DFT results

Calculations on *CHNH₂ → *CNH₂ + *H over Ir(111) with RPBE//rev-vdW-DF2 yield an activation barrier from the adsorbed reactant of 0.74 eV.

With RPBE//rev-vdW-DF2, we obtain for Ta(HBr)NBr2 adsorbed on N-terminated ε-TaN(10-11) (remark: the same calculation in rev-vdW-DF2 missed its lab check; some starts fell apart, so it may be short-lived) a formation energy (against Ta(s), HBr(g), NH3(g) and H2(g)) of -4.05 eV.

Calculations on an O atom (bonded to 1 In and 2 Ga; 3.52 Å from the defect) at an O vacancy (charge +2; the missing O was bonded to 1 Ga and 3 Zn; nearest metals Zn at 2.2 Å, Zn at 2.4 Å, Ga at 2.7 Å, Zn at 2.9 Å and In at 3.5 Å) in amorphous indium gallium zinc oxide with an atomic ratio of In:Ga:Zn = 1:2:1 with HSE06 on r2SCAN geometries (remark: such values missed their lab check; a learned potential made the glass) yield a quadrupole coupling C_Q of ¹⁷O of 4.84 MHz.

With RPBE, we obtain for Ni(111) under 1.5% of biaxial compression a d-band centre of top-layer Ni relative to the Fermi level of -1.44 eV.

Calculations on the reaction Ti(N(CH3)2)3(Cp)* → Ti(N(CH3)2)2(Cp)* + N(CH3)2* on Al-terminated Al3Ti(110) with harmonic transition-state theory on RPBE//rev-vdW-DF2 yield a log10 of the backward rate constant in s⁻¹ (300 °C, per site at unit coverages) of -3.8 and a log10 of the reaction probability per collision from the gas (300 °C) of -22.2.

Calculations on fcc Cu symmetric tilt Σ5 (310)/[001] GB with Mo solute (replacing copper 2.1 Å from the grain-boundary plane, one solute atom for every 0.81 nm²) with DFT-r2SCAN (remark: this method missed its lab check) yield a segregation energy from a substitutional site in bulk Cu (negative if bound) of -0.35 eV.

Calculations on the reaction SiH2I2 → SiHI* + H* + I* (in which further bonds part too) on clean W(110) (10 Pa gas pressure, 1.13 nm² cell) with transition-state theory on rev-vdW-DF2//r2SCAN+rVV10 (remark: this method missed its lab check on sticking probabilities; a lower, reacted state exists; an upper limit; no saddle was found) yield a log10 of the reaction probability per collision (250 °C) of 0.0.

Calculations on *CH₂CNHCH → *CH₂CNHC + *H over Co(0001) with rev-vdW-DF2 (remark: this method missed its lab check) yield an activation barrier from the adsorbed reactant of 0.58 eV.

Calculations on the reaction Br(g) → Br(surface) on clean Ag(100) surface after uptake of 9.0 Br atoms/nm² (surface unit cell of 1.33 nm²) with rev-vdW-DF2//r2SCAN+rVV10 (remark: r2SCAN+rVV10 missed its lab check; a rebuilt layer, which a real surface needn't reach) yield a mean reaction energy (from zero up to this coverage) of -2.55 eV.

With optB88-vdW//rev-vdW-DF2, we obtain for the reaction Ru(EtCp)2* → Ru(cyclo[C(CHCH3)CHCHCHCH])(EtCp)* + H* on Ru/Si-terminated CsCl-type RuSi(110) (remark: the same calculation in rev-vdW-DF2 missed its lab check) an activation barrier from the adsorbed reactant of 0.94 eV and an energy of the transition state relative to the gas-phase reactant of -0.08 eV.

With DFT-HSE06, we obtain for a chlorine interstitial in zincblende AlP (remark: a lower state may be missing; this method missed its lab check) a transition level above valence band (+1/-1) of 1.51 eV and a transition level below conduction band (+1/-1) of 0.78 eV.

With RPBE-D3//r2SCAN+rVV10, we obtain for RuCp2 adsorbed on Ge(100)-(2×1), with one Cl on each dimer atom (adsorbed without dissociation, 0.78/nm²) (remark: not checked against measurements; the gap nearly closes, so it's sensitive to the cell and method) an adsorption energy (negative if bound) of -0.51 eV.

With TASK on r2SCAN geometries, we obtain for Ge (Fd-3m) with Sn on 3.12% of the Ge sites (1.4×10²¹ cm⁻³) (periodic array of neutral dopants, at the undoped r2SCAN lattice, no spin-orbit coupling, conduction band edge taken at L) (remark: not checked against measurements) a shift on doping of the lowest level into which the conduction band edge splits of -0.012 eV, a spectral weight of the lowest level into which the conduction band edge splits of 73 %, a shift on doping of the second-lowest level into which the conduction band edge splits of 0.187 eV and a spectral weight of the second-lowest level into which the conduction band edge splits of 23 %.

Calculations on Al-doped rutile TiO₂ with 2 Al replacing Ti and 1 O vacancy per 8 formula units (most stable configuration found, (100)-oriented film, -2% in-plane biaxial strain, P1 symmetry) with DFT-PBEsol (remark: not checked against measurements) yield a lowest zone-center optical phonon (23-atom cell, no LO-TO splitting) of 103 cm-1 and a highest zone-center optical phonon (23-atom cell, no LO-TO splitting) of 865 cm-1.

Calculations on an N atom (in C11H24HfN3; bonded to H, 2 C and Hf; donating an H bond to O) of reacted HfCp(NMe2)3 (turned into C11H24HfN3 (with H from the slab, on O)) on (1̄11)-oriented monoclinic ZrO₂ after surface hydroxylation (4.5 × 10¹⁴ OH/cm² in bridging sites) (coverage = 0.75/nm2) with PBEsol ΔSCF on r2SCAN+rVV10 geometries (remark: its lab check passed, but had no case like this; other products may be lower) yield a core-level N 1s binding energy (from the vacuum level of the adsorbate-free surface, calibrated to one measured line) of 403.99 eV.

Calculations on a Ge dangling bond bonded to two Si atoms and one Ge atom near the interface between SiO₂ and fully relaxed Si₀.₂₅Ge₀.₇₅(001) (1.4 Å into the Si0.25Ge0.75 from interface 1, total charge 0, reaction: Ge• + H2 → Ge-H + H) with DFT-HSE06 (remark: one path at one site in one model; the released atom ends up bonded, not free; this method missed its lab check) yield a forward barrier of 1.39 eV, a reverse barrier of 1.15 eV and a reaction energy (final less initial state) of 0.24 eV.

With PBEsol + Boltzmann transport with a constant mean free path, we obtain for Y2RhSi3 (P63/mmc) (r2SCAN structure) (remark: not checked against measurements) a transverse orbital magnetoresistance Δρ/ρ (averaged over three axes, with field times mean free path at 100 T nm) of 5.2 %, a transverse orbital magnetoresistance Δρ/ρ (averaged over three axes, with field times mean free path at 1000 T nm) of 110 %, a longitudinal orbital magnetoresistance Δρ/ρ (averaged over three axes, with field times mean free path at 100 T nm) of 2.3 % and a longitudinal orbital magnetoresistance Δρ/ρ (averaged over three axes, with field times mean free path at 1000 T nm) of 25 %.

With scalar-relativistic MP2, we obtain for the manganese–technetium neutral-atom pair in isolation (head-on impact, CM-frame energies, lowest electronic state obtained) (remark: not checked against measurements; less sure, as one determinant describes the pair poorly; far from CCSD(T), as second order isn't enough) a distance of closest approach (at 10 eV) of 1.305 Å.

Calculations on TaCp(CO) adsorbed on Si-terminated TaSi2(10-12) with r2SCAN+rVV10//rev-vdW-DF2 (remark: the same calculation in rev-vdW-DF2 missed its lab check; the surface itself rearranges) yield a formation energy (against Ta(s), CH4(g), H2O(g) and H2(g)) of 5.73 eV.

With scalar-relativistic r2SCAN, we obtain for the carbon–cesium neutral-atom pair in isolation (lowest-energy electronic state found) a highest occupied orbital energy (0.45 Å apart) of -2.74 eV, a highest occupied orbital energy (0.5 Å apart) of -2.83 eV, a highest occupied orbital energy (0.6 Å apart) of -2.43 eV, a highest occupied orbital energy (0.7 Å apart) of -2.65 eV, a highest occupied orbital energy (0.8 Å apart) of -3.97 eV and a highest occupied orbital energy (0.9 Å apart) of -4.38 eV.

Calculations on missing O atom near the interface of a SiO₂ film on Si(001) (0.2 Å deep on the Si side of interface 2, 2 Si bonds at the site) with DFT-HSE06 (remark: one site in one model; one charge is only metastable; this method missed its lab check) yield a transition level above valence band of amorphous SiO2 (+2/0) of 3.23 eV, a transition level below conduction band of amorphous SiO2 (+2/0) of 4.25 eV, a transition level above valence band of Si (+1/0) of -1.12 eV, a transition level below conduction band of Si (+1/0) of 2.24 eV, a transition level above valence band of amorphous SiO2 (+1/0) of 2.74 eV and a transition level below conduction band of amorphous SiO2 (+1/0) of 4.73 eV.

Calculations on AuPb₃ intermetallic (I4̄2m, no. 121) (cell and coordinates from the r²SCAN meta-GGA) with LAK + Boltzmann transport with a constant mean free path (remark: not checked against measurements) yield a transverse orbital magnetoresistance Δρ/ρ (averaged over three axes, with field times mean free path at 100 T nm) of 5.7 %, a transverse orbital magnetoresistance Δρ/ρ (averaged over three axes, with field times mean free path at 1000 T nm) of 110 %, a longitudinal orbital magnetoresistance Δρ/ρ (averaged over three axes, with field times mean free path at 100 T nm) of 3.2 % and a longitudinal orbital magnetoresistance Δρ/ρ (averaged over three axes, with field times mean free path at 1000 T nm) of 41 %.

Calculations on the germanium–lutetium neutral-atom pair in isolation (lowest-energy state found, ratio of the interatomic potential to the unscreened nuclear repulsion) with scalar-relativistic r2SCAN (remark: not checked against measurements) yield a screening function (2.4 Å apart) of -0.000166.

With DFT-HSE06, we obtain for carbon on the oxygen site adjacent to magnesium on the hafnium site in o-HfO₂ (Pca2₁, no. 29) (ground-state structure at each charge state q) (remark: its two charges lie on unlike sites or axes; not checked against measurements) a transition level above the valence band top at a hydrostatic volume change of -1.5% (+4/+2) of 2.365 eV, a transition level above the valence band top at a hydrostatic volume change of +1.5% (+4/+2) of 2.416 eV, a transition level above the valence band top at -2% biaxial strain in the (001) plane (+4/+2) of 2.279 eV, a transition level above the valence band top at +2% biaxial strain in the (001) plane (+4/+2) of 2.513 eV, a transition level above the valence band top at -1% strain under uniaxial stress along [100] (+4/+2) of 2.349 eV and a transition level above the valence band top at +1% strain under uniaxial stress along [100] (+4/+2) of 2.429 eV.

With PBE0-D3(BJ)//ωB97X-D3(BJ), we obtain for the vapor-phase conversion of MoOCl₄ and Zn(C₂H₅)₂ into MoO(C₂H₅)Cl₃ and Zn(C₂H₅)Cl by exchange of ligands (remark: not checked against measurements) a reaction enthalpy at 298 K of -91.6 kJ/mol.

Calculations on a MIM capacitor stack with an amorphous Al₂O₃ dielectric, W(110) electrodes and 6.2 added O atoms per nm² (int. 2) with DFT-r2SCAN (remark: one small model of the interface) yield an areal density of W-O bonds from electrode to oxide of 27.3 per nm² and a mean length of W-O bonds from electrode to oxide of 2.18 Å.

With rev-vdW-DF2//r2SCAN+rVV10, we obtain for the reaction Si2H6(g) → SiH3* + SiH3* (dissociative adsorption; the two halves go to neighbouring atoms of two dimers in one row) at whichever two nearby dimer atoms give the lowest path (bare Ge and bare Ge) on clean Si(001)-2×1 with its top two layers of Ge (surface cell area 2.36 nm²) (remark: not checked against measurements) an adsorption energy before reaction (negative if bound) of -0.48 eV, a reaction energy (from the separated reactants to the product) of -1.37 eV and a reaction energy (from the separated reactants to the product, at the best site found) of -1.60 eV.

With r2SCAN+rVV10, we obtain for the reaction OMe* → O* + CH3* (ligand's decomposition on a metal; following MeOH → OMe* + H) on clean Rh(111) (surface cell area 0.99 nm²) (remark: r2SCAN+rVV10's magnetism here may be an artefact) a zero-point correction to the activation barrier of -0.10 eV and a zero-point correction to the reaction energy of -0.10 eV.

Calculations on regular Hf–O bond near the interface between amorphous InGa₃Zn₂O₈ and amorphous HfO₂ on top of it (1.6 Å into the amorphous HfO2 from interface 2, total charge 0, reaction: Hf-O + HF → Hf-F + H-O) with r2SCAN+rVV10 (remark: one path at one site in one model; the start was held apart, and is no minimum; not checked against measurements) yield an energy of the initial state relative to the neutral site alone and HF in the gas of 0.36 eV.

Calculations on the gas-phase dissociative ionization e⁻ + Rh(CNMe) → Rh + CNMe⁺ + 2 e⁻ (CNMe: methyl isocyanide) with CCSD(T)//ωB97X-D3(BJ) (remark: not checked against measurements; some of this molecule's thresholds have a large triples correction; a ground state's spin is unsure; an atom's spin-orbit lowering may be too small) yield a thermochemical threshold energy at 0 K of 13.41 eV.

Calculations on an O atom (bonded to 1 In, 2 Ga and 1 Zn; 2.96 Å from the defect) at interstitial H (charge -1; as a hydroxyl; nearest metals Ga at 2.3 Å, Ga at 2.4 Å, Ga at 3.0 Å, Ga at 3.0 Å and Ga at 3.1 Å) in low-density non-crystalline InGaZnO₄ (mass density 5.53 g/cm³) with HSE06 on r2SCAN geometries (remark: such values missed their lab check; a learned potential made the glass; metals trap two of the electrons, and in HSE06 such forms are almost never as stable as charge +1; includes a lasting rearrangement of the glass) yield a quadrupole coupling C_Q of ¹⁷O of 3.24 MHz.

Calculations on the beryllium–scandium neutral-atom pair in isolation (lowest electronic state found, relative to the separated-atom limit) with scalar-relativistic Hartree-Fock (remark: not checked against measurements) yield an interaction energy (2.2 Å apart) of 0.885 eV.